L12 ScIr3 (space group #221), neutral Sc-site vacancy (V_Sc), Sc-rich environment, 32 atoms per supercell | DFT-r2SCAN | formation energy 4.93 eV
Ti2NbRh3 (space group #123) | DFT-r2SCAN | volume 15.0 Å³/atom
D019 Ni3Sn, Cd on the Ni site (Cd_Ni), 1/18 substitution | DFT (LDA) | density of states within about 0.4 eV of the Fermi level 0.739 states/eV per atom
LiCu3AgZn4 (space group Imm2) | SevenNet-0 (machine-learned potential) | bulk modulus 77 GPa
KLi2F3(100) slab (space group #139), 7.5 Å thick film | r2SCAN+D3(BJ) | surface energy 0.65 J/m2
LaCoGeN (space group P4/nmm), (100) surface, 9.6 Å film | DFT-r2SCAN | mean distance to the nearest neighbour 2.130 Å | distance between the film's outermost nuclei 8.094 Å | shortest distance between two atoms 1.918 Å
Tl16AlGa (space group C2/m) | PET-MAD-S 1.6 (machine-learned potential) | highest zone-centre vibration of the computed cell 107.3 cm⁻¹ | energy of mixing from Tl8Al and Tl8Ga in the I4/mmm structure 0.392 meV/atom
Rb4Hg2O(010) slab (space group #12), 8.5 Å thick film | DFT (LDA) (remark: doubtful: it includes the strain energy of another functional's geometry) | surface energy 0.21 J/m2